Crystal	Symmetry	Case	Theory	Remark	Result
Cd2 Mg2 Se1 Te3	Pmm2, #25	neutral Cd vacancy defect (Vac(Cd)) (next to 2 Se and 2 Te), 32-atom cell	r2SCAN	-	total spin moment ms of the cell 0.003 μB; largest local magnetic moment (spin contribution) 0.000 μB
Al5 Co2 Ni1 Ru2(11-20) slab	R-3m, #166	6.1 Å film	HSE06	-	theoretical bandgap energy 0.00 eV
Hf3 Se8 Ta1	P-3m1, #164	neutral Ta on the Hf site (Ta(Hf)) (site 1 of 2), 36-atom cell	r²SCAN+D3(BJ)	-	average outward breathing displacement of the defect's nearest neighbours -0.042 Å; maximum host-atom displacement Δr_max 0.047 Å
B1 La1 N1 Rh1(0 0 1) slab	P4/nmm, #129	7.5 Å film	r²SCAN+SOC	-	work function 1.83 eV
Al4 Sc1 Ti2	I4/mmm, #139	neutral Ti vacancy defect (Vac(Ti)), 28-atom cell, from the pure elements	MACE-MPA-0 (machine-learned potential)	-	defect formation enthalpy ΔHf 2.19 eV
Cu2 In5 Sr1(0 0 1) slab	C2/m, #12	4.0 Å film	r2SCAN	-	work function 4.17 eV
Au1 Cu2 Zn1	Pmm2, #25	Ga-for-Zn substitution (Ga(Zn)), 1 in 8	r2SCAN	-	cell parameter a 2.796 Å; b lattice parameter 3.500 Å; c 5.557 Å; ⟨dNN⟩ (dopant site, 12-fold coordination) 2.705 Å; volume change per atom 0.238 %
Zn2SSe	P1	neutral S vacancy (site 3 of 3), 36-atom cell, from the pure elements	PET-OMat-S (machine-learned potential)	-	defect formation enthalpy ΔHf 3.57 eV
Nb1 Ni1 Sn1	P6_3/mmc, #194	Sb-for-Sn substitution (Sb(Sn)), 1 in 12	r2SCAN	-	substitutional energy 0.04 eV
Bi1 Sc1 Zr2(0 0 1) slab	Cmcm, #63	4.3 Å film	r2SCAN	-	mean nearest-neighbour distance 2.933 Å; extent of the slab's atomic coordinates along the surface normal 2.819 Å; minimum interatomic distance 2.911 Å
Fr4 Mg2 S1 Se3	Cm, #8	-	PBEsol	-	formation energy -1.21 eV atom⁻¹
Ag1 Au1 Sr1(1 1 0) slab	Pnma, #62	4.0 Å film	r²SCAN+SOC	doubtful: it includes the strain energy of another functional's geometry	specific surface energy 0.82 J m⁻²
As1 Ca1 Li1(0 0 1) slab	Pnma, #62	11.8 Å film	LDA	doubtful: it includes the strain energy of another functional's geometry	specific surface energy 0.92 J m⁻²
Ru1 Sc2 Zn2	I4/mmm, #139	Mg-for-Zn substitution (Mg(Zn)), 1 in 10	MACE-MPA-0 (machine-learned potential)	-	substitutional energy 0.34 eV
Ga6 Mn5(0 0 1) slab	Immm, #71	5.9 Å film	r2SCAN	doubtful	spin polarisation near the Fermi level -44.18 %
Hg2SiTe4	I-42m	(101) surface, 16.7 Å film	HISS	-	electron affinity χ 3.98 eV
I6 K1 Mn1 Sb1(11-20) slab	P312, #149	15.1 Å film	HSE06	-	electron affinity χ 3.58 eV
Ba1 Se4 Ti1 Zn1(1 0 0) slab	P4/nbm, #125	8.1 Å film	vdW-DF-cx	-	valence band maximum below the vacuum level 5.85 eV
Bi2 S1 Se2(0 0 1) slab	Pnma, #62	11.2 Å film	r2SCAN	-	electron affinity χ 4.19 eV
In2 La1 Mg1 Pd4(11-20) slab	R-3m, #166	11.3 Å film	r2SCAN	-	average DOS within approximately ±0.2 eV of the Fermi level 0.489 states/eV per atom
ZrRuSb	F-43m	(110) surface, 11.1 Å film	r²SCAN+SOC	-	average DOS within approximately ±0.2 eV of the Fermi level 0.888 states/eV per atom
Ag7 Au2 Ga2(0 1 0) slab	C2/m, #12	8.0 Å film	HISS	-	theoretical bandgap energy 0.00 eV
Co1 Hf1 Ir1 Zr1	F-43m, #216	-	HSE06	not the ground state	net spin moment 0.45 μ_B/atom
Ti2 Zn1 Zr3	-	(110) slab, about 9 Å thick, with V for the outermost Ti	HSE12s	-	work function 3.95 eV